Simulation summary

We ran r2SCAN on MgHfZr2 (R-3m, No. 166) and found that its bare plasma frequency ωpl is 4.13 eV, its rms band velocity at the Fermi level is 3.79 ×10⁵ m/s, its product of electrical resistivity ρ and carrier mean free path λ is 11.4 ×10⁻¹⁶ Ω m², its minimum plasma energy ħω_p is 2.38 eV, its largest principal plasma frequency is 4.76 eV and its ρλ along the most favorable axis is 8.53 ×10⁻¹⁶ Ω m². When RbKSr2Bi2 (P4mm, No. 99) is calculated with HSE06, the calculated band gap Eg is 1.2 eV. When MgIr2Cu (C2/m, No. 12) is calculated with r2SCAN, the Ir 5d PDOS at EF (states/eV/Ir atom) is 1.14 and the Cu 3d PDOS at EF (states/eV/Cu atom) is 0.25. We ran r2SCAN+rVV10 on Ca8AuSb5 (I-4, No. 82) and found that its electron effective mass in the ab plane is 1.3 mₑ and its c-axis electron effective mass is 2.1 mₑ. When SrScRh6B4 (Pmmm) is calculated with r2SCAN, the Sc 3d PDOS per atom integrated over occupied states is 1.7, the mean energy of the filled scandium 3d states measured from the Fermi level is -2.30 eV, the Rh 4d PDOS per atom integrated over occupied states is 8.2, the mean energy of the filled rhodium 4d states measured from the Fermi level is -3.50 eV, the B 2p PDOS per atom integrated over occupied states is 2.4 and the mean energy of the filled boron 2p states measured from the Fermi level is -4.62 eV. We ran r2SCAN+rVV10 on Rb3UNp2Se6 (C2/m) and found that its magnetization is 0.33 T. We ran r2SCAN on YMg2Ga2 (I4/mmm, No. 139) and found that its intensity reflection coefficient at 450 nm is 48 %, its intensity reflection coefficient at 550 nm is 57 %, its intensity reflection coefficient at 633 nm is 63 % and its intensity reflection coefficient at 650 nm is 64 %. We ran r2SCAN+rVV10 on Na3Bi2MnSe6 (P-1, No. 2) and found that its occupied Se 4p band center relative to the valence band maximum is -2.27 eV.